Simulation summary

r2SCAN predicts that Ti on Ni's site in NiSi2 (space group Fm-3m) (remark: not checked against measurements; the real crystal may never be dilute in its defects) has an E<sub>f</sub> − E<sub>f</sub>,min for Ti sites, Ni-rich limit bounded by zero native defect formation energy of 1.70 eV, an E<sub>f</sub> − E<sub>f</sub>,min for Ti sites, Si-rich limit bounded by zero native defect formation energy of 0.00 eV and a relative formation energy of Ti (most stable site = 0) at chemical potentials midway between the two limits of 0.67 eV. r2SCAN+rVV10 gives Cl-covered InP(110) at a coverage of 5.4 Cl atoms/nm², starting from the clean surface (1.47 nm² cell) (remark: a rebuilt layer, which a real surface needn't reach) an initial mean Bader charge on lifted surface In with 2 bonds to added Cl of 0.87 e, a Bader charge after modification (mean), lifted surface In bonded to 2 added Cl of 1.29 e, an average pre-modification In–P bond distance over the unbroken backbonds of lifted surface In coordinated to 2 added Cl of 2.509 angstrom and an average post-modification In–P bond distance over the unbroken backbonds of lifted surface In coordinated to 2 added Cl of 2.648 angstrom.